First-principles data

At the AK13 level, In5Ga2Sb7 (space group I-4m2) (remark: doubtful: the gap is so narrow that the bands may be inverted) shows an electron effective mass m* of 0.02 m_e.

According to HSE06, ZnGaPO (space group Pca21) has an electron effective mass m* of 0.19 m_e.

According to r2SCAN, Pb4Cd2Se3S3 (space group C2) (remark: doubtful) has an electron effective mass m* of 0.19 m_e.

At the PBEsol level, CsSnTe3 (space group P-1) shows an electron effective mass m* of 0.57 m_e.

According to LDA, YSc2Al2N5 (space group Cm) has an electron effective mass m* of 0.30 m_e.

At the TASK level, HgGa2S2Se2 (space group C2) shows an electron effective mass m* of 0.22 m_e.

At the SCAN level, MgCd4Te5 (space group I-4m2) shows an electron effective mass m* of 0.10 m_e.

According to HSE06, In2GaAsPSb (space group Cm) has an electron effective mass m* of 0.04 m_e.

At the TASK level, GaAlSb2 (space group P21/m) (remark: doubtful) shows an electron effective mass m* of 0.21 m_e.

At the r2SCAN level, As2SiO5 (space group Cmc21) (remark: doubtful) shows an electron effective mass m* of 0.80 m_e.

At the PBEsol level, SrZn2Cl5F (space group Cm) shows an electron effective mass m* of 0.56 m_e.

At the PBEsol level, Pb6SiO8 (space group F-43m) shows an electron effective mass m* of 0.44 m_e.

At the TPSS level, LiYSSe (space group R3m) shows an electron effective mass m* of 0.44 m_e.

At the r²SCAN+D3(BJ)-ATM level, Mg2CdZnTe4 (space group Pmm2) shows an electron effective mass m* of 0.16 m_e.

At the MVS level, Mg3Zn3GeO8 (space group C2/m) shows an electron effective mass m* of 0.31 m_e.

According to LDA, rock-salt silver chloride has an electron effective mass m* of 0.25 m_e. Experiment gives AgCl (Fm-3m) an electron mass of 0.43 m_e (polaron mass, cyclotron resonance).